Calculated properties

According to r2SCAN+rVV10, the reaction Si-H + CH3OH → Si-OCH3 + H2 of one molecule with one Si-H bond in H12Si108 model of a-Si:H with 10% H (at one 1.5 Å bond picked as typical, with the attacked Si bonded to H at 1.50, Si at 2.33, Si at 2.35 and Si at 2.48 Å, and the leaving H to 1 Si, at the transition state) (remark: a learned potential made the glass; other bonds change too; the highest of 2 saddles) has a Bader charge on the attacked Si atom of 0.48 e, a Bader charge on the leaving H atom of -0.54 e, a q_Bader(O of the molecule) of -1.30 e and a QTAIM charge of the transferred H atom of 0.61 e.
According to r2SCAN+rVV10, the reaction Si-O + NH3 → Si-NH2 + H-O of one molecule with one Si-O bond in amorphous La2Si2O7 (at one 1.61 Å bond picked as typical, with the attacked Si bonded to 4 O, and the leaving O to 1 Si and 2 La at angles of 95° and 139° to the bond, with the molecule beside it, before it reacts) (remark: a learned potential made the glass; other bonds change too) has a Bader charge on the attacked Si atom of 3.20 e, a Bader charge on the leaving O atom of -1.55 e, a q_Bader(N of the molecule) of -1.29 e and a QTAIM charge of the transferred H atom of 0.41 e.
According to r2SCAN+rVV10, the reaction Si-C + H2S → Si-SH + H-C of one molecule with one Si-C bond in organosilicate glass (SiCOH) with 25% of its bridges as Si-CH2-Si (Si32C16O48H32 model) (transition state of attack on Si (linked to 2 O, 2 C) with C leaving (linked to 2 H, 2 Si, at 107°/110°/115° to the bond), for one representative linkage of 1.86 Å) (remark: the glass is a bond-switching model) has a Bader charge on the attacked Si atom of 2.98 e, a Bader charge on the leaving C atom of -0.98 e, a q_Bader(S of the molecule) of -0.48 e and a QTAIM charge of the transferred H atom of -0.02 e.
According to r2SCAN+rVV10, the reaction Si-OH + HBr → Si-Br + H2O of one molecule with one Si-OH bond in a-SiO2 with OH:Si = 1:6 (Si36O75H6 cell) (at one 1.61 Å bond picked as typical, with the attacked Si bonded to 4 O, and the leaving O to 1 H and 1 Si at an angle of 121° to the bond, at the transition state) (remark: the glass is a bond-switching model; the highest of 2 saddles; a higher saddle may lie on the way) has a Bader charge on the attacked Si atom of 3.12 e, a Bader charge on the leaving O atom of -1.27 e, a q_Bader(Br of the molecule) of -0.66 e and a QTAIM charge of the transferred H atom of 0.61 e.
At the r2SCAN+rVV10 level, the reaction Si-O + HCl → Si-Cl + H-O of one molecule with one Si-O bond in Si28B6P4O75 model of BPSG with three B and two P for every 14 Si (prior to gas exposure, at one typical 1.61 Å bond between the Si to be attacked (bound to 4 O) and the leaving O (bound to 2 Si, bond angle 150°)) (remark: the glass is a bond-switching model) shows a Bader charge on the attacked Si atom of 3.27 e and a Bader charge on the leaving O atom of -1.63 e.
At the r2SCAN+rVV10 level, the reaction Si-O + HCl → Si-Cl + H-O of one molecule with one Si-O bond in non-crystalline Zn2SiO4 (in the product, attacked Si[4O] on a representative 1.63 Å bond, leaving O[1Si, 2Zn] at 122° and 129° to the bond) (remark: a learned potential made the glass; other bonds change too; the molecule falls apart with no barrier) shows a Bader charge on the attacked Si atom of 3.16 e, a Bader charge on the leaving O atom of -1.25 e, a q_Bader(Cl of the molecule) of -0.77 e and a QTAIM charge of the transferred H atom of 0.62 e.
According to r2SCAN+rVV10, the reaction Si-CH3 + H2S → Si-SH + CH4 of one molecule with one Si-CH3 bond in a-SiC:H (42 at.% H, Si40C44H60) (at one 1.85 Å bond picked for a low transition state, with the attacked Si bonded to 4 C, and the leaving C to 3 H and 1 Si at angles of 105°, 111° and 116° to the bond, in the product) (remark: the glass is a bond-switching model) has a Bader charge on the attacked Si atom of 2.73 e and a q_Bader(S of the molecule) of -0.65 e.
According to r2SCAN+rVV10, the reaction Si-O + NH3 → Si-NH2 + H-O of one molecule with one Si-O bond in non-crystalline HfSiO4 (one 1.59 Å Si–O bond chosen for a low transition state, attacked Si bonded to 4 O, leaving O bonded to 1 Si and 1 Hf at 117° to the bond, in the product) (remark: a learned potential made the glass; other bonds change too; the attacked bond doesn't fully break) has a Bader charge on the attacked Si atom of 3.22 e, a Bader charge on the leaving O atom of -1.43 e, a q_Bader(N of the molecule) of -1.56 e and a QTAIM charge of the transferred H atom of 0.69 e.